Calculated properties

LDA predicts that Ga3N2P (space group P3m1) (+2.4% biaxial strain in the (0001) plane, other dimensions held) has an electronic density of states near the Fermi level (within about 0.4 eV) of 0.046 states/eV per atom.
PBEsol predicts that monoclinic Hf₂WSiO₈ (space group Pm) (under 3 GPa) has an electronic density of states near the Fermi level (within about 0.4 eV) of 0.232 states/eV per atom.
rSCAN predicts that Ti8CN7 (space group Cmmm) (+2% biaxial strain in the (001) plane) has an electronic density of states near the Fermi level (within about 0.4 eV) of 0.404 states/eV per atom.
MS2 gives InSb (space group Cmcm) an electronic density of states near the Fermi level (within about 0.4 eV) of 0.411 states/eV per atom.
PBEsol predicts that monoclinic Nb₆C₅ (-2.4% uniaxial strain parallel to [100]) has an electronic density of states near the Fermi level (within about 0.4 eV) of 0.349 states/eV per atom.
PBEsol predicts that monoclinic NiCo₂RuSi₈ (space group C2/m) (-0.5% isotropic strain within the (010) plane) (remark: doubtful: the average over energy may be far from the value at the Fermi level itself, and can even change the other way) has an electronic density of states near the Fermi level (within about 0.4 eV) of 0.369 states/eV per atom.
PBE+D3(BJ) gives monoclinic W₃NbS₃Se₅ (space group Cm) (remark: doubtful) an electronic density of states near the Fermi level (within about 0.4 eV) of 0.268 states/eV per atom.
PBEsol gives hexagonal NaSb₃O₉ (space group P6/mmm) an electronic density of states near the Fermi level (within about 0.4 eV) of 0.518 states/eV per atom.
PBE+D3(BJ) gives Hf4S2Se3Te3 (space group P3m1) (-1% uniaxial strain along [1-100]) an electronic density of states near the Fermi level (within about 0.4 eV) of 0.204 states/eV per atom, an energy relative to the unstrained structure of 0.755 meV atom⁻¹ and a stress along the uniaxial loading direction (positive for tension) of -0.885 GPa.
PBEsol predicts that ZrTi2N3 (space group P2/m) (+2.4% uniaxial strain along [010]) has an electronic density of states near the Fermi level (within about 0.4 eV) of 0.412 states/eV per atom, an energy relative to the unstrained structure of 6.894 meV atom⁻¹ and a stress along the uniaxial loading direction (positive for tension) of 9.056 GPa.
PBE gives tetragonal Pt₂PbS₂Te (space group P-4m2) (+0.8% isotropic strain within the (100) plane) (remark: doubtful) an electronic density of states near the Fermi level (within about 0.4 eV) of 0.280 states/eV per atom.
LDA gives NbMoSn2S8 (space group Pmm2) (+2.25% biaxial strain in the (010) plane) an electronic density of states near the Fermi level (within about 0.4 eV) of 0.468 states/eV per atom.
PBEsol gives hexagonal TiZrO₂ (space group P-6) an electronic density of states near the Fermi level (within about 0.4 eV) of 0.169 states/eV per atom.
r²SCAN predicts that VW3Si8 (space group Immm) (remark: doubtful: the average over energy may be far from the value at the Fermi level itself, and can even change the other way) has an electronic density of states near the Fermi level (within about 0.4 eV) of 0.233 states/eV per atom.
PBE+D3(BJ) predicts that orthorhombic Mo₃NbS₈ (space group Imm2) (-2.4% uniaxial strain parallel to [100]) (remark: doubtful) has an electronic density of states near the Fermi level (within about 0.4 eV) of 0.245 states/eV per atom.
PBEsol gives monoclinic VInSe₄ (space group P2₁/c) (+1% uniaxial strain parallel to [010]) an electronic density of states near the Fermi level (within about 0.4 eV) of 0.532 states/eV per atom, a DOS spin polarization near EF of 14.33 %, a largest on-site spin moment of 1.476 μB, an energy relative to the unstrained structure of 0.737 meV atom⁻¹ and a stress along the uniaxial loading direction (positive for tension) of 1.142 GPa.
PBE gives L10 AuNi (moments aligned ferromagnetically) (remark: doubtful) an electronic density of states near the Fermi level (within about 0.4 eV) of 1.130 states/eV per atom and a DOS spin polarization near EF of -41.75 %.
revPBE predicts that tetragonal Ni₇Co₂Fe₃ (space group P-4m2) (+2.4% isotropic strain within the (001) plane) has an electronic density of states near the Fermi level (within about 0.4 eV) of 0.750 states/eV per atom, a DOS spin polarization near EF of -51.82 % and a largest on-site spin moment of 2.838 μB.
LDA predicts that trigonal Sn₃VS₄Se₄ (space group P-3m1) has an electronic density of states near the Fermi level (within about 0.4 eV) of 0.282 states/eV per atom, a DOS spin polarization near EF of 53.65 % and a largest on-site spin moment of 1.177 μB.
PBEsol gives orthorhombic Fe₂RbSe₃ (space group Cmcm) (lattice fixed to that of CsFe₂Se₃) an electronic density of states near the Fermi level (within about 0.4 eV) of 0.752 states/eV per atom, a DOS spin polarization near EF of 25.28 % and a largest on-site spin moment of 2.505 μB.
rev-vdW-DF2 gives trigonal GeSi₅C₅Sn (space group P3m1) an electronic density of states near the Fermi level (within about 0.4 eV) of 0.153 states/eV per atom.
r²SCAN gives TaNbAl6 (space group C2/m) an electronic density of states near the Fermi level (within about 0.4 eV) of 0.137 states/eV per atom.
PBEsol predicts that hexagonal Mo₂TaN₃ (space group P-6m2) (+2% uniaxial strain parallel to [0001]) has an electronic density of states near the Fermi level (within about 0.4 eV) of 0.410 states/eV per atom and a stress along the uniaxial loading direction (positive for tension) of 13.53 GPa.
LDA gives monoclinic Sn₂Ge₃Si₃ (space group Cm) (+1.2% uniaxial strain parallel to [100]) an electronic density of states near the Fermi level (within about 0.4 eV) of 0.060 states/eV per atom.
PBEsol predicts that trigonal Al₂WTaN₄ (space group P3m1) has an electronic density of states near the Fermi level (within about 0.4 eV) of 0.530 states/eV per atom.
r²SCAN gives trigonal SnCu₂Ag (space group P3m1) an electronic density of states near the Fermi level (within about 0.4 eV) of 0.240 states/eV per atom.
vdW-DF predicts that In5Sn7 (space group I4mm) has an electronic density of states near the Fermi level (within about 0.4 eV) of 0.559 states/eV per atom.
PW91 predicts that trigonal V₅HfCN₅ (space group P3m1) has an electronic density of states near the Fermi level (within about 0.4 eV) of 0.670 states/eV per atom.
PBE gives monoclinic Ru₂PS₂Br (space group P2₁) (+0.75% isotropic strain within the (001) plane) (remark: doubtful: the average over energy may be far from the value at the Fermi level itself, and can even change the other way) an electronic density of states near the Fermi level (within about 0.4 eV) of 0.213 states/eV per atom.
PBEsol predicts that FeB-type hafnium monosilicide (space group Pnma) has an electronic density of states near the Fermi level (within about 0.4 eV) of 0.284 states/eV per atom.
PBE predicts that rock-salt titanium nitride (space group Fm-3m) has an electronic density of states near the Fermi level (within about 0.4 eV) of 0.404 states/eV per atom.
PW91 gives W3VSe4Te4 (space group P3m1) an electronic density of states near the Fermi level (within about 0.4 eV) of 0.191 states/eV per atom, a DOS spin polarization near EF of -22.22 % and a largest on-site spin moment of 0.792 μB.